Calculated properties

Formula	Symmetry	Functional	Average bond length from P to its 9 closest atoms [Å]
Zr4AsP	Imma, #74	r²SCAN	2.827